half-Heusler SnAuMg by r2SCAN meta-GGA → least plasma energy over polarisations 6.85 eV, ratio of the second-greatest to the greatest of the three principal plasma energies 1, share of sunlight that a flat surface absorbs 34 %, transmittance of daylight through a film 10 nm thick 71 %, plasmonic quality −ε1/ε2 at 633 nm 1.57, reflectance at 633 nm 66 %
rhombohedral sodium scandium sulfide NaSc3S4 [R-3m], wavelength: 633, thickness: 10 by DFT (PBEsol) → least plasma energy over polarisations 1.13 eV, ratio of the second-greatest to the greatest of the three principal plasma energies 1, width of the clear window above the lowest plasmon 0.31 eV, reflectance at 633 nm 15 %, plasmonic quality −ε1/ε2 at 633 nm 0.00, lightness L* 42
tetragonal calcium bismuth oxide Ca5Bi2O5 [P4/mmm] by r2SCAN meta-GGA → least plasma energy over polarisations 0.08 eV, ratio of the second-greatest to the greatest of the three principal plasma energies 1, share of sunlight that a flat surface absorbs 31 %, transmittance of daylight through a film 10 nm thick 72 %, plasmonic quality −ε1/ε2 at 633 nm 0.17, reflectance at 633 nm 72 %
rhombohedral bismuth tantalum oxide Bi6TaO12 [R-3] by r²SCAN+rVV10 → least plasma energy over polarisations 0.88 eV, ratio of the second-greatest to the greatest of the three principal plasma energies 1, share of sunlight that a flat surface absorbs 82 %, transmittance of daylight through a film 10 nm thick 88 %, plasmonic quality −ε1/ε2 at 633 nm 0.00, reflectance at 633 nm 15 %
Cu3ZnS3Cl [R3m] by r2SCAN meta-GGA → least plasma energy over polarisations 2.88 eV, ratio of the second-greatest to the greatest of the three principal plasma energies 0.76, share of sunlight that a flat surface absorbs 55 %, transmittance of daylight through a film 200 nm thick 7 %, plasmonic quality −ε1/ε2 at 555 nm 0.00, reflectance at 555 nm 17 %
SrNd3Te4 [Pm-3m], wavelength: 633, thickness: 10 by DFT (PBEsol) → least plasma energy over polarisations 4.89 eV, ratio of the second-greatest to the greatest of the three principal plasma energies 1, reflectance at 633 nm 11 %, plasmonic quality −ε1/ε2 at 633 nm 0.00, lightness L* 47, redness a* 0.00
HfTiN2 [P63/mmc], wavelength: 633, thickness: 10 by r2SCAN meta-GGA → least plasma energy over polarisations 2.48 eV, ratio of the second-greatest to the greatest of the three principal plasma energies 0.53, width of the clear window above the lowest plasmon 0.00 eV, reflectance at 633 nm 66 %, plasmonic quality −ε1/ε2 at 633 nm 0.73, lightness L* 83
orthorhombic strontium thulium magnesium sulfide SrTm5MgS8 [Immm] by r2SCAN meta-GGA → least plasma energy over polarisations 3.93 eV, ratio of the second-greatest to the greatest of the three principal plasma energies 0.95, share of sunlight that a flat surface absorbs 53 %, transmittance of daylight through a film 200 nm thick 12 %, plasmonic quality −ε1/ε2 at 555 nm 0.00, reflectance at 555 nm 7 %
rhombohedral barium bismuth oxide Ba7Bi8O24 [R32] by r2SCAN meta-GGA → least plasma energy over polarisations 3.15 eV, ratio of the second-greatest to the greatest of the three principal plasma energies 1, share of sunlight that a flat surface absorbs 57 %, transmittance of daylight through a film 10 nm thick 87 %, plasmonic quality −ε1/ε2 at 633 nm 0.00, reflectance at 633 nm 3 %
tetragonal copper indium sulfide Cu3InS4 [I-42m] by r²SCAN+rVV10 → least plasma energy over polarisations 3.52 eV, ratio of the second-greatest to the greatest of the three principal plasma energies 0.89, share of sunlight that a flat surface absorbs 52 %, transmittance of daylight through a film 200 nm thick 31 %, plasmonic quality −ε1/ε2 at 555 nm 0.00, reflectance at 555 nm 6 %
tetragonal strontium vanadium molybdenum oxide Sr3V2MoO9 [P4/mmm] by r2SCAN meta-GGA → least plasma energy over polarisations 0.13 eV, ratio of the second-greatest to the greatest of the three principal plasma energies 1, share of sunlight that a flat surface absorbs 55 %, transmittance of daylight through a film 10 nm thick 86 %, plasmonic quality −ε1/ε2 at 633 nm 0.31, reflectance at 633 nm 23 %
tetragonal Li2Na4GeSbS2 [I4/mmm], wavelength: 633, thickness: 10 by r2SCAN meta-GGA → least plasma energy over polarisations 0.18 eV, ratio of the second-greatest to the greatest of the three principal plasma energies 1, width of the clear window above the lowest plasmon 0.06 eV, reflectance at 633 nm 58 %, plasmonic quality −ε1/ε2 at 633 nm 1.25, lightness L* 79
NaSc2HfO2N2 [R-3m] by r²SCAN+rVV10 → least plasma energy over polarisations 0.35 eV, ratio of the second-greatest to the greatest of the three principal plasma energies 1, share of sunlight that a flat surface absorbs 53 %, transmittance of daylight through a film 10 nm thick 68 %, plasmonic quality −ε1/ε2 at 633 nm 0.14, reflectance at 633 nm 42 %
hexagonal KB4N4 [P-6m2] by r²SCAN+rVV10 → least plasma energy over polarisations 1.50 eV, ratio of the second-greatest to the greatest of the three principal plasma energies 1, share of sunlight that a flat surface absorbs 58 %, transmittance of daylight through a film 10 nm thick 91 %, plasmonic quality −ε1/ε2 at 1550 nm 5.14, reflectance at 1550 nm 63 %
cubic calcium hafnium nitride CaHf3N4 [Pm-3m] by r2SCAN meta-GGA → least plasma energy over polarisations 6.53 eV, ratio of the second-greatest to the greatest of the three principal plasma energies 1, share of sunlight that a flat surface absorbs 33 %, transmittance of daylight through a film 10 nm thick 84 %, plasmonic quality −ε1/ε2 at 633 nm 2.50, reflectance at 633 nm 76 %
monoclinic magnesium zirconium aluminum carbide MgZr6Al3C8 [Pm], wavelength: 633, thickness: 10 by r2SCAN meta-GGA → least plasma energy over polarisations 1.61 eV, ratio of the second-greatest to the greatest of the three principal plasma energies 0.98, width of the clear window above the lowest plasmon 0.00 eV, reflectance at 633 nm 40 %, plasmonic quality −ε1/ε2 at 633 nm 0.00, lightness L* 63
trigonal gold gallium aluminum nitride Au10Ga2Al33N35 [P3m1] by r2SCAN meta-GGA → least plasma energy over polarisations 0.00 eV, ratio of the second-greatest to the greatest of the three principal plasma energies 1, share of sunlight that a flat surface absorbs 61 %, transmittance of daylight through a film 200 nm thick 10 %, plasmonic quality −ε1/ε2 at 555 nm 0.00, reflectance at 555 nm 9 %
orthorhombic intermetallic Cs6AuCd [Amm2] by r2SCAN meta-GGA → least plasma energy over polarisations 1.11 eV, ratio of the second-greatest to the greatest of the three principal plasma energies 0.53, share of sunlight that a flat surface absorbs 58 %, plasmonic quality −ε1/ε2 at 1550 nm 0.94, reflectance at 1550 nm 70 %, contrast of the reflectance between polarisations at 1550 nm 8 points
tetragonal lithium copper aluminum silicide Li2Cu4AlSi [P4/mmm] by r2SCAN meta-GGA → least plasma energy over polarisations 7.08 eV, ratio of the second-greatest to the greatest of the three principal plasma energies 1, share of sunlight that a flat surface absorbs 26 %, transmittance of daylight through a film 10 nm thick 63 %, plasmonic quality −ε1/ε2 at 633 nm 2.36, reflectance at 633 nm 79 %
rhombohedral magnesium titanium oxide MgTi2O4 [R3m], wavelength: 633, thickness: 10 by r2SCAN meta-GGA → least plasma energy over polarisations 0.19 eV, ratio of the second-greatest to the greatest of the three principal plasma energies 1, width of the clear window above the lowest plasmon 2.99 eV, reflectance at 633 nm 25 %, plasmonic quality −ε1/ε2 at 633 nm 0.83, lightness L* 46
hexagonal potassium calcium nitride KCa3N12 [P6/mmm], wavelength: 633, thickness: 10 by r2SCAN meta-GGA → least plasma energy over polarisations 2.10 eV, ratio of the second-greatest to the greatest of the three principal plasma energies 1, reflectance at 633 nm 38 %, plasmonic quality −ε1/ε2 at 633 nm 0.53, lightness L* 74, redness a* -6
Au2Zn3 [Cmcm], wavelength: 633, thickness: 10 by r²SCAN+rVV10 → least plasma energy over polarisations 6.60 eV, ratio of the second-greatest to the greatest of the three principal plasma energies 0.89, reflectance at 633 nm 74 %, plasmonic quality −ε1/ε2 at 633 nm 0.96, lightness L* 86, redness a* 4
cubic Hf3MgCN3 [Pm-3m] by r2SCAN meta-GGA → least plasma energy over polarisations 4.88 eV, ratio of the second-greatest to the greatest of the three principal plasma energies 1, share of sunlight that a flat surface absorbs 56 %, transmittance of daylight through a film 200 nm thick 4 %, plasmonic quality −ε1/ε2 at 555 nm 0.00, reflectance at 555 nm 14 %
rhombohedral rubidium silver oxide Rb11Ag3O5 [R3m] by r²SCAN+rVV10 → least plasma energy over polarisations 0.00 eV, ratio of the second-greatest to the greatest of the three principal plasma energies 1, share of sunlight that a flat surface absorbs 66 %, transmittance of daylight through a film 10 nm thick 87 %, plasmonic quality −ε1/ε2 at 633 nm 0.00, reflectance at 633 nm 8 %
In4Ge4O13F [F-43m] by r2SCAN meta-GGA → least plasma energy over polarisations 2.46 eV, ratio of the second-greatest to the greatest of the three principal plasma energies 1, share of sunlight that a flat surface absorbs 80 %, transmittance of daylight through a film 10 nm thick 97 %, plasmonic quality −ε1/ε2 at 633 nm 0.00, reflectance at 633 nm 5 %
orthorhombic copper sulfide CuS2 [Pnnm] by r2SCAN meta-GGA → least plasma energy over polarisations 4.42 eV, ratio of the second-greatest to the greatest of the three principal plasma energies 0.85, share of sunlight that a flat surface absorbs 49 %, transmittance of daylight through a film 10 nm thick 83 %, plasmonic quality −ε1/ε2 at 633 nm 0.53, reflectance at 633 nm 36 %
tetragonal Mo2Fe2LaSr3O12 [P-4], wavelength: 633, thickness: 10 by r2SCAN meta-GGA → least plasma energy over polarisations 1.02 eV, ratio of the second-greatest to the greatest of the three principal plasma energies 1, width of the clear window above the lowest plasmon 1.07 eV, reflectance at 633 nm 8 %, plasmonic quality −ε1/ε2 at 633 nm 0.00, lightness L* 41
Ga7N6 [R3m] by r2SCAN meta-GGA → least plasma energy over polarisations 0.06 eV, ratio of the second-greatest to the greatest of the three principal plasma energies 1, share of sunlight that a flat surface absorbs 71 %, transmittance of daylight through a film 200 nm thick 34 %, plasmonic quality −ε1/ε2 at 555 nm 0.00, reflectance at 555 nm 13 %
monoclinic magnesium aluminum zirconium nitride MgAl2Zr7N11 [Cm], wavelength: 555, thickness: 200 by r2SCAN meta-GGA → least plasma energy over polarisations 0.11 eV, reflectance at 555 nm 11 %, redness a* 6, chroma C* 21
cubic intermetallic LiSc2Ag [F-43m] by r2SCAN meta-GGA → least plasma energy over polarisations 1.69 eV, ratio of the second-greatest to the greatest of the three principal plasma energies 1, share of sunlight that a flat surface absorbs 36 %, transmittance of daylight through a film 10 nm thick 32 %, plasmonic quality −ε1/ε2 at 633 nm 0.74, reflectance at 633 nm 66 %
cubic zinc hafnium selenide ZnHf2Se4 [Fd-3m] by r2SCAN meta-GGA → least plasma energy over polarisations 3.06 eV, ratio of the second-greatest to the greatest of the three principal plasma energies 1, share of sunlight that a flat surface absorbs 60 %, transmittance of daylight through a film 10 nm thick 82 %, plasmonic quality −ε1/ε2 at 633 nm 0.00, reflectance at 633 nm 10 %
tetragonal SnBa2SbO6 [P4/mmm] by r²SCAN+rVV10 → least plasma energy over polarisations 0.27 eV, ratio of the second-greatest to the greatest of the three principal plasma energies 1, share of sunlight that a flat surface absorbs 61 %, transmittance of daylight through a film 10 nm thick 66 %, plasmonic quality −ε1/ε2 at 633 nm 0.00, reflectance at 633 nm 11 %